We ran r²SCAN on tetragonal CaLaSi<sub>4</sub> (calcium lanthanum silicide) (No. 119) and found that its lightness in the CIE L*a*b* color space is 76, its color coordinate a* is 1, its b* (CIELAB color) is 3 and its C*<sub>ab</sub> is 4.
When monoclinic NiCu<sub>4</sub>Ga intermetallic (No. 12) is calculated with r²SCAN, the lightness in the CIE L*a*b* color space is 85, the color coordinate a* is -1, the b* (CIELAB color) is 6 and the C*<sub>ab</sub> is 6.
When monoclinic Ca<sub>2</sub>PtSn intermetallic (No. 11) is calculated with r²SCAN, the lightness in the CIE L*a*b* color space is 73, the color coordinate a* is 5, the b* (CIELAB color) is 15 and the C*<sub>ab</sub> is 16.
We ran r²SCAN on tetragonal BaSr<sub>2</sub>Ag<sub>2</sub> intermetallic (No. 127) and found that its lightness in the CIE L*a*b* color space is 83, its color coordinate a* is -2, its b* (CIELAB color) is 3 and its C*<sub>ab</sub> is 4.
We ran r²SCAN on Hf4RhGa3 (Pmm2) and found that its lightness in the CIE L*a*b* color space is 76, its color coordinate a* is 4, its b* (CIELAB color) is 3 and its C*<sub>ab</sub> is 5.
When tetragonal CrRh<sub>8</sub> intermetallic (No. 139) is calculated with r²SCAN, the lightness in the CIE L*a*b* color space is 90, the color coordinate a* is 2, the b* (CIELAB color) is 1 and the C*<sub>ab</sub> is 2.
When orthorhombic Sr<sub>4</sub>PtAu<sub>3</sub> intermetallic (No. 25) is calculated with r²SCAN, the lightness in the CIE L*a*b* color space is 68, the color coordinate a* is 2, the b* (CIELAB color) is 0.00 and the C*<sub>ab</sub> is 2.
When Y3Mg3Pt2Ag (P-62m) is calculated with r²SCAN, the lightness in the CIE L*a*b* color space is 82, the color coordinate a* is -3, the b* (CIELAB color) is 7 and the C*<sub>ab</sub> is 7.